{"compound": "orthorhombic Al1 N1 O2 Zn2", "space_group": "No. 36", "method": "r2SCAN meta-GGA", "EFG Vzz (N) [×10²¹ V/m²]": -1.87, "N-site field-gradient asymmetry parameter": 0.54, "magnitude of CQ(N) [MHz]": 0.924, "N NQR frequency ν_NQR (highest line) [MHz]": 0.817}
{"compound": "CoTh2I2", "space_group": "C2/m", "method": "r2SCAN+rVV10", "Fermi-level DOS including spin-orbit effects [per eV per atom]": 0.48}
{"compound": "tetragonal As1 O1 Th1 Ti1", "space_group": "No. 129", "method": "r2SCAN meta-GGA", "net magnetization [μB/atom]": 0.00}
{"compound": "rhombohedral Hg1 I6 K2 Sn1", "space_group": "No. 146", "system": "119Sn Mössbauer spectroscopy", "method": "r2SCAN+rVV10", "Sn isomer shift relative to CaSnO3 or SnO2 [mm/s]": 3.78, "quadrupolar splitting for Sn [mm/s]": 0.23, "EFG Vzz (Sn) [×10²¹ V/m²]": -2.78, "Sn-site field-gradient asymmetry parameter": 0.00}
{"compound": "cubic Al16 Os7 Zr6", "space_group": "No. 225", "method": "r2SCAN meta-GGA", "C11 [GPa]": 229, "C12 [GPa]": 140, "C44 [GPa]": 113}
{"compound": "tetragonal Co2 Pt1 Ti1", "space_group": "No. 123", "method": "r2SCAN meta-GGA", "absorptive part of the interband relative permittivity at 0.5 eV": 28, "absorptive part of the interband relative permittivity at 0.75 eV": 17, "absorptive part of the interband relative permittivity at 1 eV": 14, "absorptive part of the interband relative permittivity at 1.25 eV": 21, "absorptive part of the interband relative permittivity at 1.5 eV": 33, "absorptive part of the interband relative permittivity at 2 eV": 56}
{"compound": "Rh3B2", "space_group": "Fdd2", "method": "r2SCAN meta-GGA", "C44 [GPa]": 169, "C55 [GPa]": 27.7, "C66 [GPa]": 58.9}
{"compound": "Sr2Cu2O5", "space_group": "Pbam", "method": "r2SCAN meta-GGA", "C44 [GPa]": 66.2, "C55 [GPa]": 74.2, "C66 [GPa]": 78.3}